Simulation summary

When antisite As on the In sublattice in InAsS4 (space group I-4) is calculated with r2SCAN+rVV10 with HSE06 band edges, the 300 K emission peak width (FWHM) for capture of a CBM electron by the +1 charge state is 0.46 eV.
When substitutional Mn on the In site in InPS4 (space group I-4) is calculated with r2SCAN with HSE06 band edges, the 300 K emission peak width (FWHM) for capture of a CBM electron by the 0 charge state is 0.41 eV.
When substitutional Be on the B site in tetragonal lithium metaborate is calculated with r2SCAN with HSE06 band edges, the 300 K emission peak width (FWHM) for capture of a CBM electron by the 0 charge state is 0.98 eV.
We ran r2SCAN+rVV10 with HSE06 band edges on substitutional H on the S site in 2H-tungsten disulphide (space group P6_3/mmc) and found that its emission FWHM at 300 K for hole capture in charge state -1 is 0.25 eV.
When O on P's site in MgBeSn2P4 (space group I-4) is calculated with r2SCAN with HSE06 band edges, the 300 K emission peak width (FWHM) for capture of a CBM electron by the 0 charge state is 0.39 eV.
We ran r2SCAN+rVV10 with HSE06 band edges on substitutional Si on the Al site in AgMg2AlTe4 (space group I-42m) and found that its emission FWHM at 300 K for hole capture in charge state 0 is 0.31 eV.
When substitutional Br on the S site in RbPt2S3 (space group R-3m) is calculated with r2SCAN with HSE06 band edges, the emission FWHM at 300 K for hole capture in charge state 0 is 0.38 eV.
When substitutional Be on the Al site in aluminium selenide (space group Cc) (4a position with (x, y, z) = (0, 0.08, 0)) is calculated with r2SCAN+rVV10 with HSE06 band edges (remark: further charges may be stable), the 300 K emission peak width (FWHM) for capture of a CBM electron by the 0 charge state is 0.35 eV.
When N on O's site in La3AlO6 (space group Cmc21) (site 4a at 0 0.45 0.69) is calculated with r2SCAN with HSE06 band edges (remark: further charges may be stable), the 300 K emission peak width (FWHM) for capture of a CBM electron by the 0 charge state is 0.67 eV.
We ran r2SCAN with HSE06 band edges on interstitial H in hafnium titanate (space group P-1) (remark: further charges may be stable) and found that its emission FWHM at 300 K for hole capture in charge state 0 is 0.56 eV.
We ran r2SCAN with HSE06 band edges on substitutional O on the P site in cubic gallium(III) phosphide and found that its emission FWHM at 300 K for hole capture in charge state 0 is 0.22 eV.
We ran r2SCAN with HSE06 band edges on a Si-site vacancy in Y3CuSiS7 (space group P6_3) (remark: further charges may be stable) and found that its emission FWHM at 300 K for hole capture in charge state -4 is 0.24 eV.
When substitutional Cu on the Zn site in 10H-zinc(II) sulfide (Wyckoff site 2b, x = 1/3, y = 2/3, z = 0.4) is calculated with r2SCAN with HSE06 band edges, the 300 K emission peak width (FWHM) for capture of a CBM electron by the 0 charge state is 0.27 eV.
When Sn on Bi's site in ErBi2O4Cl (space group P4/mmm) is calculated with r2SCAN with HSE06 band edges, the emission FWHM at 300 K for hole capture in charge state -1 is 0.55 eV.
We ran r2SCAN with HSE06 band edges on a Sc-site vacancy in 2H-copper scandium oxide (remark: further charges may be stable) and found that its 300 K emission peak width (FWHM) for capture of a CBM electron by the -2 charge state is 0.48 eV.
When a N-site vacancy in YAl7N8 (space group Cm) (2a position with (x, y, z) = (0.7, 0, 0.01)) is calculated with r2SCAN with HSE06 band edges (remark: further charges may be stable), the 300 K emission peak width (FWHM) for capture of a CBM electron by the +2 charge state is 0.62 eV.